First-principles data

PET-OMAD-S (machine-learned potential) run on rhombohedral ZrHf4N5 (#166) finished: volume per atom = 11.5 Å^3/atom